DFT results

When YGeTe3 in Cmc2_1 (temperature: 900, bands: hse06, carriers: holes, doping: 19) is calculated with AMSET without the carriers' screening of phonons (r²SCAN's bands fitted to HSE06's, with spin-orbit coupling), the Seebeck coefficient with 10¹⁹ holes per cm³ at 900 K by AMSET is 410 μV/K, the peak power factor with holes at 900 K by AMSET is 10.9 μW/(cm K²), the peak power factor with holes at 900 K by AMSET along the best axis is 13.7 μW/(cm K²), the ratio of the best axis's peak power factor with holes at 900 K by AMSET to the worst axis's at that doping is 2.2 and the peak figure of merit with holes at 900 K for an assumed lattice is 0.73.
We ran AMSET without the carriers' screening of phonons (r²SCAN's bands fitted to HSE06's, with spin-orbit coupling) on La3Ag3Bi4 in I-43d (temperature: 900, bands: hse06, carriers: holes, doping: 19) and found that its Seebeck coefficient with 10¹⁹ holes per cm³ at 900 K by AMSET is 92 μV/K, its peak power factor with holes at 900 K by AMSET is 45.0 μW/(cm K²), its peak power factor with holes at 900 K by AMSET along the best axis is 45.0 μW/(cm K²), its ratio of the best axis's peak power factor with holes at 900 K by AMSET to the worst axis's at that doping is 1.0 and its peak figure of merit with holes at 900 K for an assumed lattice is 1.87.
When Rh3IrS6 in P-1 (temperature: 900, bands: hse06, carriers: holes, doping: 19) is calculated with AMSET without the carriers' screening of phonons (r²SCAN's bands fitted to HSE06's, with spin-orbit coupling), the Seebeck coefficient with 10¹⁹ holes per cm³ at 900 K by AMSET is 454 μV/K.
When Pt2SnSiSe2 in R3 (temperature: 900, bands: hse06, carriers: holes, doping: 19) is calculated with AMSET without the carriers' screening of phonons (r²SCAN's bands fitted to HSE06's, with spin-orbit coupling), the Seebeck coefficient with 10¹⁹ holes per cm³ at 900 K by AMSET is 458 μV/K, the peak power factor with holes at 900 K by AMSET is 50.5 μW/(cm K²), the peak power factor with holes at 900 K by AMSET along the best axis is 53.8 μW/(cm K²), the ratio of the best axis's peak power factor with holes at 900 K by AMSET to the worst axis's at that doping is 1.1 and the peak figure of merit with holes at 900 K for an assumed lattice is 2.51.
When Si2TeS in P1 (temperature: 900, bands: hse06, carriers: holes, doping: 19) is calculated with AMSET without the carriers' screening of phonons (r²SCAN's bands fitted to HSE06's, with spin-orbit coupling), the Seebeck coefficient with 10¹⁹ holes per cm³ at 900 K by AMSET is 498 μV/K, the peak power factor with holes at 900 K by AMSET is 16.7 μW/(cm K²), the peak power factor with holes at 900 K by AMSET along the best axis is 50.3 μW/(cm K²), the ratio of the best axis's peak power factor with holes at 900 K by AMSET to the worst axis's at that doping is 64.4 and the peak figure of merit with holes at 900 K for an assumed lattice is 0.83.
We ran AMSET without the carriers' screening of phonons (r²SCAN's bands fitted to HSE06's, with spin-orbit coupling) on CaAg2GeTe4 in I-42m (temperature: 900, bands: hse06, carriers: holes, doping: 19) and found that its Seebeck coefficient with 10¹⁹ holes per cm³ at 900 K by AMSET is 461 μV/K, its peak power factor with holes at 900 K by AMSET is 12.8 μW/(cm K²), its peak power factor with holes at 900 K by AMSET along the best axis is 13.9 μW/(cm K²), its ratio of the best axis's peak power factor with holes at 900 K by AMSET to the worst axis's at that doping is 1.3 and its peak figure of merit with holes at 900 K for an assumed lattice is 0.83.